Calculated properties

Crystal & Space group & Case & Theory & Result \\
\hline
As$_2$MgO$_6$ & P$\bar{3}$1m & neutral vacancy on the arsenic sublattice, vs. pure elements, 27 atoms/cell & DFT-PBEsol & defect formation energy 11.88 eV \\
In$_2$Pd & - & (111)-cut slab, about 7 Å thick, with aluminum in place of the outermost indium & DFT-PBEsol & calculated band-gap energy 0.00 eV \\